DFT results

At the DSH level, a Te-for-Al substitution in orthorhombic MgAl2O4 (space group Cmcm) (1 in 12) shows a calculated maximum gap around the Fermi energy of 3.707 eV, a calculated E_gap (HOMO-LUMO) of 3.707 eV, a total spin moment m_s of the cell of 1 μB and a maximum atom-resolved spin moment of 0.495 μB.